Calculated properties

r²SCAN ΔSCF on r²SCAN+rVV10 geometries run on pristine TiN(100), N atom (bonded to 2 C, and to Ti of the surface) of intact adsorbed imidazole, adsorbed at a surface density of 0.86 × 10¹⁴ per cm² (remark: not checked against measurements) finished: initial-state part of the N 1s shift (relative to N bonded to 2 C in gaseous imidazole, after adding the adsorbate-free surface's work function) = 1.65 eV